First-principles data

HSE06 run on K2Se2P2TeS in P1 finished: computed Eg = 2.1 eV
r2SCAN+rVV10 run on BiIn3Te6 in R3m finished: density of states within about 0.2 eV of the Fermi energy = 0.234 states/eV per atom
rVV10 run on Rb2MgCaI6 in No. 6 finished: Debye temperature (elastic) = 122.9 K
LDA run on GaCdInF6 in No. 149 finished: conduction-band effective mass = 0.50 m_0
optPBE-vdW run on Fe2Ba3S6 in No. 139 (remark: not the ground state) finished: V/N = 25 Å³ per atom
r2SCAN run on Mn2Co4Al3In3 in I4/mmm finished: avg. NN distance at the Co site (12 neighbors) = 2.714 angstrom
HSE06 run on Ge2Sn4Se5Te in No. 156 finished: computed Eg = 0.5 eV
HSE06 run on LaMgNO in No. 123 finished: crystal density = 5.272 g cm⁻³, average distance from each atom to its closest neighbor = 2.329 angstrom, a = 3.615 angstrom, unit-cell parameter c = 4.658 angstrom, avg. NN distance at the La site (6 neighbors) = 2.480 angstrom
PET-OMAD-S (machine-learned potential) run on LuZrGe in P4/nmm finished: Hill-averaged shear modulus GH = 31.46 GPa, Young's modulus E in the Hill approximation = 83.87 GPa, elastic constant C11 = 121.5 GPa, elastic constant C12 = 67.54 GPa, elastic constant C13 = 51.84 GPa, elastic constant C33 = 171.3 GPa
r2SCAN+D3(BJ) run on NbCdCl4 in C2/m finished: V/N = 25 Å³ per atom
Stillinger-Weber (force field) run on ZnCdSeTe in No. 24, at 4 GPa (remark: without LO-TO splitting) finished: top zone-centre optical mode = 317 cm⁻¹
PBEsol run on gold diantimonide in No. 58 finished: ΔHf = -0.1 eV atom⁻¹; vs lab value: AuSb2 (Pa-3): formation enthalpy = -19.46 kJ/mol (298 K)
LDA run on CGe2Si5 in No. 25 finished: ΔHf = 0.2 eV atom⁻¹
LDA run on NbSiAs in No. 129 finished: computed Eg = 0.0 eV; vs lab value: band gap = 0 eV (PbFCl type, a metal, no gap)
r2SCAN+rVV10 run on GaPtLi in No. 194 finished: V/N = 14 Å³ per atom
PET-OMAD-S (machine-learned potential) run on ZnBe3SeTe3 in No. 6, +2% biaxial strain in the (100) plane, other dimensions held finished: E_strained − E_unstrained = 7.672 meV per atom, average in-plane normal stress (+ tensile, − compressive) = 2.670 GPa
SOGGA11 run on IrHfCa in No. 129 finished: density of states within about 0.2 eV of the Fermi energy = 1.074 states/eV per atom
PBEsol run on Au2BaSiTe3Se in No. 1, -0.8% uniaxial strain along [100] finished: lowest zone-centre optic mode frequency (negative when imaginary) = 23.04 cm⁻¹
revM11 run on La2NbAsO8 in I-4m2 finished: computed minimum direct energy gap = 11.75 eV
HSE06 run on Al5AsSb4 in R3m, +2.25% shear strain between [0001] and [11-20] finished: average distance from each atom to its closest neighbor = 2.600 angstrom, shortest center-to-vertex distance in the As coordination polyhedron = 2.471 angstrom, first-shell As bond distance (max.) = 2.588 angstrom
r2SCAN+rVV10 run on PdNi2Zn in P4/mmm (remark: doubtful) finished: average vF = 3.660 10⁵ m/s
WC run on orthorhombic CuSrO2, -3% biaxial strain in the (010) plane, other dimensions held (remark: doubtful: a missing or small moment may come from starting with too little spin, or none) finished: density of states within about 0.2 eV of the Fermi energy = 0.170 states/eV per atom
LDA run on Sn6STe5 in P-3m1 finished: lowest zone-centre optic mode frequency (negative when imaginary) = -42.95 cm⁻¹
r2SCAN run on Ca2AgCd in P4/mmm, on the lattice of Ca2AgIn finished: resistivity ρ at 300 K = 12 μΩ-cm
HSE06 run on In3GaP4 in R-3m finished: ΔHf = 0.0 eV atom⁻¹
LDA run on Ga3Ca in No. 221 (remark: without LO-TO splitting) finished: top zone-centre optical mode = 237 cm⁻¹
r2SCAN+SOC run on V3Te4 in No. 176 finished: computed Eg = 0.0 eV
PBEsol run on SnInNi6 in No. 187 (remark: without LO-TO splitting) finished: top zone-centre optical mode = 274 cm⁻¹
vdW-DF2 run on IrCoLaGe2 in No. 119 finished: density of states within about 0.2 eV of the Fermi energy = 0.817 states/eV per atom
SCAN0 run on LaInTe2 in R3m, +2% uniaxial strain along [11-20], other dimensions held finished: computed minimum direct energy gap = 2.870 eV
rev-vdW-DF2 run on Zr2HfS2Se4 in No. 156, +0.75% biaxial strain in the (0001) plane finished: E_strained − E_unstrained = 1.233 meV per atom, average in-plane normal stress (+ tensile, − compressive) = 1.076 GPa
r2SCAN run on Ta3Se in No. 223 finished: density of states within about 0.4 eV of the Fermi energy = 0.461 states/eV per atom